Simulation summary

[TASK] Rb₂BiIO₆ in Fm-3m (remark: doubtful): hole mass (harmonic mean over directions) = 1.540 m_e
[r2SCAN+SOC] Na₄Br₂IClF₄ in Amm2: hole mass (harmonic mean over directions) = 2.109 m_e
[DFT-r2SCAN] BaGeF4 in P4/mmm: hole mass (harmonic mean over directions) = 2.208 m_e
[DFT-r2SCAN] chalcopyrite LiInS₂: hole mass (harmonic mean over directions) = 0.704 m_e